Task: estimate the r2SCAN+rVV10 result for U2N2Te in I4/mmm.
Answer: largest atomic moment 1.58 μB